{"compound": "sodium lanthanum gold arsenide NaLaAuAs", "space_group": "No. 216", "method": "PET-OMat-S (machine-learned potential)", "isotropic aggregate VP [km s⁻¹]": 3.356, "aggregate shear-wave velocity VS [km s⁻¹]": 1.746, "elastic Debye temperature θD [K]": 200.2}
{"compound": "Ir3RhP4S4", "space_group": "R3", "method": "DFT (PBEsol)", "isotropic aggregate VP [km s⁻¹]": 6.606, "aggregate shear-wave velocity VS [km s⁻¹]": 3.865, "elastic Debye temperature θD [K]": 519.0}
{"compound": "lithium barium strontium phosphide Li3Ba2SrP3", "space_group": "No. 155", "method": "DFT (PBEsol)", "isotropic aggregate VP [km s⁻¹]": 4.580, "aggregate shear-wave velocity VS [km s⁻¹]": 2.686, "elastic Debye temperature θD [K]": 309.2}
{"compound": "MgScAu2", "space_group": "P4/mmm", "method": "DFT (PBEsol)", "isotropic aggregate VP [km s⁻¹]": 3.702, "aggregate shear-wave velocity VS [km s⁻¹]": 1.836, "elastic Debye temperature θD [K]": 233.2}
{"compound": "NiPd3O4", "space_group": "Fmmm", "method": "r2SCAN meta-GGA", "isotropic aggregate VP [km s⁻¹]": 5.605, "aggregate shear-wave velocity VS [km s⁻¹]": 2.323, "elastic Debye temperature θD [K]": 343.6}
{"compound": "Ca-Cu-Zn compound CaCuZn", "space_group": "No. 74", "method": "DFT (PBEsol)", "isotropic aggregate VP [km s⁻¹]": 4.435, "aggregate shear-wave velocity VS [km s⁻¹]": 2.377, "elastic Debye temperature θD [K]": 302.4}
{"compound": "Rb2Zn2OSeS", "space_group": "Cm", "method": "DFT (PBEsol)", "isotropic aggregate VP [km s⁻¹]": 3.588, "aggregate shear-wave velocity VS [km s⁻¹]": 2.081, "elastic Debye temperature θD [K]": 243.6}
{"compound": "strontium mercury fluoride Sr3HgF8", "space_group": "No. 221", "method": "DFT-LDA", "isotropic aggregate VP [km s⁻¹]": 4.831, "aggregate shear-wave velocity VS [km s⁻¹]": 2.331, "elastic Debye temperature θD [K]": 317.8}
{"compound": "GaAlPSb", "space_group": "Pmm2", "method": "r2SCAN meta-GGA", "isotropic aggregate VP [km s⁻¹]": 5.422, "aggregate shear-wave velocity VS [km s⁻¹]": 3.143, "elastic Debye temperature θD [K]": 357.5}
{"compound": "Al3BP3Sb", "space_group": "No. 38", "method": "DFT (PBEsol)", "isotropic aggregate VP [km s⁻¹]": 6.936, "aggregate shear-wave velocity VS [km s⁻¹]": 3.963, "elastic Debye temperature θD [K]": 484.0}
{"compound": "La2Fe2AlSiC", "space_group": "Cm", "method": "DFT (PBEsol)", "isotropic aggregate VP [km s⁻¹]": 4.771, "aggregate shear-wave velocity VS [km s⁻¹]": 2.692, "elastic Debye temperature θD [K]": 343.6}
{"compound": "Zn5SeS3Te", "space_group": "Cm", "method": "DFT (PBEsol)", "isotropic aggregate VP [km s⁻¹]": 4.730, "aggregate shear-wave velocity VS [km s⁻¹]": 2.510, "elastic Debye temperature θD [K]": 300.9}
{"compound": "AlGa3Sb3P", "space_group": "No. 160", "method": "optB88-vdW", "isotropic aggregate VP [km s⁻¹]": 4.406, "aggregate shear-wave velocity VS [km s⁻¹]": 2.579, "elastic Debye temperature θD [K]": 281.0}
{"compound": "AgZn2AlSeS3", "space_group": "No. 8", "method": "DFT (PBEsol)", "isotropic aggregate VP [km s⁻¹]": 4.965, "aggregate shear-wave velocity VS [km s⁻¹]": 2.463, "elastic Debye temperature θD [K]": 299.7}
{"compound": "Zr3As", "space_group": "Pm-3n", "method": "PET-OMat-S (machine-learned potential)", "isotropic aggregate VP [km s⁻¹]": 4.537, "aggregate shear-wave velocity VS [km s⁻¹]": 2.209, "elastic Debye temperature θD [K]": 270.2}
{"compound": "Cd-Ag-Zn compound Cd2AgZn", "space_group": "No. 6", "method": "r2SCAN meta-GGA", "isotropic aggregate VP [km s⁻¹]": 3.233, "aggregate shear-wave velocity VS [km s⁻¹]": 1.239, "elastic Debye temperature θD [K]": 158.4}
{"compound": "CsKLi4LaAcAs4", "space_group": "No. 8", "method": "DFT (PBEsol)", "isotropic aggregate VP [km s⁻¹]": 3.627, "aggregate shear-wave velocity VS [km s⁻¹]": 2.203, "elastic Debye temperature θD [K]": 244.2}
{"compound": "sodium silver selenide NaAgSe", "space_group": "No. 216", "method": "DFT (PBEsol)", "isotropic aggregate VP [km s⁻¹]": 3.594, "aggregate shear-wave velocity VS [km s⁻¹]": 1.830, "elastic Debye temperature θD [K]": 217.2}
{"compound": "rubidium gold iodide Rb2AuI", "space_group": "No. 225", "method": "SevenNet-l3i5 (machine-learned potential)", "isotropic aggregate VP [km s⁻¹]": 2.007, "aggregate shear-wave velocity VS [km s⁻¹]": 0.909, "elastic Debye temperature θD [K]": 87.76}
{"compound": "MgCd3Te2SSe", "space_group": "No. 6", "method": "DFT (PBEsol)", "isotropic aggregate VP [km s⁻¹]": 3.562, "aggregate shear-wave velocity VS [km s⁻¹]": 1.662, "elastic Debye temperature θD [K]": 180.0}
{"compound": "Sc-Cu-Ga compound ScCu4Ga", "space_group": "No. 216", "method": "HSE12s", "isotropic aggregate VP [km s⁻¹]": 5.072, "aggregate shear-wave velocity VS [km s⁻¹]": 2.814, "elastic Debye temperature θD [K]": 386.5}
{"compound": "Ru-Rh-Zn-Sn compound RuRhZnSn", "space_group": "No. 216", "method": "MACE-MPA-0 (machine-learned potential)", "isotropic aggregate VP [km s⁻¹]": 5.088, "aggregate shear-wave velocity VS [km s⁻¹]": 2.665, "elastic Debye temperature θD [K]": 357.5}
{"compound": "SnSi3Ge6", "space_group": "No. 8", "method": "PET-OMAD-S (machine-learned potential)", "isotropic aggregate VP [km s⁻¹]": 5.065, "aggregate shear-wave velocity VS [km s⁻¹]": 2.904, "elastic Debye temperature θD [K]": 338.3}
{"compound": "Ba3SrI4Br4", "space_group": "No. 6", "method": "DFT (PBEsol)", "isotropic aggregate VP [km s⁻¹]": 3.003, "aggregate shear-wave velocity VS [km s⁻¹]": 1.593, "elastic Debye temperature θD [K]": 162.3}
{"compound": "rock-salt zinc selenide", "method": "DFT (PBEsol)", "isotropic aggregate VP [km s⁻¹]": 4.532, "aggregate shear-wave velocity VS [km s⁻¹]": 2.414, "elastic Debye temperature θD [K]": 305.0, "measured": "ZnSe (F-43m): longitudinal speed of sound 4.37 km/s, transverse speed of sound 2.46 km/s, Debye temperature 271.7 K (calorimetric, extrapolated to 0 K)"}
{"compound": "Ti-Ru-Zn-Cd compound Ti3RuZnCd", "space_group": "No. 139", "method": "r2SCAN meta-GGA", "isotropic aggregate VP [km s⁻¹]": 5.467, "aggregate shear-wave velocity VS [km s⁻¹]": 2.847, "elastic Debye temperature θD [K]": 375.9}
{"compound": "magnesium nickel nitride Mg2NiN2", "space_group": "No. 69", "method": "DFT (PBEsol)", "remark": "doubtful: it relaxed to a cell whose proportions differ from the given one's by over 8%", "isotropic aggregate VP [km s⁻¹]": 7.361, "aggregate shear-wave velocity VS [km s⁻¹]": 4.196, "elastic Debye temperature θD [K]": 621.5}
{"compound": "Mg-Ca compound Mg3Ca", "space_group": "No. 225", "method": "r2SCAN meta-GGA", "isotropic aggregate VP [km s⁻¹]": 5.655, "aggregate shear-wave velocity VS [km s⁻¹]": 3.250, "elastic Debye temperature θD [K]": 363.3}
{"compound": "nickel palladium platinum antimonide Ni2PdPt3Sb6", "space_group": "No. 148", "method": "DFT (PBEsol)", "isotropic aggregate VP [km s⁻¹]": 4.053, "aggregate shear-wave velocity VS [km s⁻¹]": 1.835, "elastic Debye temperature θD [K]": 229.6}
{"compound": "Zr-Au-Ag compound Zr2AuAg", "space_group": "No. 139", "method": "DFT (PBEsol)", "isotropic aggregate VP [km s⁻¹]": 4.125, "aggregate shear-wave velocity VS [km s⁻¹]": 1.911, "elastic Debye temperature θD [K]": 240.7}
{"compound": "Lu4Te5S", "space_group": "No. 6", "method": "DFT (PBEsol)", "isotropic aggregate VP [km s⁻¹]": 2.797, "aggregate shear-wave velocity VS [km s⁻¹]": 1.550, "elastic Debye temperature θD [K]": 164.2}
{"compound": "titanium palladium germanide TiPdGe", "space_group": "No. 216", "method": "PET-OMat-S (machine-learned potential)", "isotropic aggregate VP [km s⁻¹]": 5.415, "aggregate shear-wave velocity VS [km s⁻¹]": 2.791, "elastic Debye temperature θD [K]": 357.4}